DFT results

* HgCu2GeSe2Te2 [#42]: vdW-DF3-opt2 (remark: doubtful: it includes the strain energy of another functional's geometry) formation energy -0.11 eV/atom